{"compound": "Hf2C (100)", "space_group": "Fd-3m", "method": "r²SCAN", "surface energy σ [J/m2]": 2.03}
{"compound": "Cr3MnO6 (001)", "space_group": "P21", "method": "r²SCAN", "surface energy σ [J/m2]": 1.11}